Computed values

In4N3Cl3 [Cm] by PET-OMat-S (machine-learned potential) → V/N 22.0 A^3/atom
Na2InPb intermetallic [P63/mmc] by PBE → V/N 31.5 A^3/atom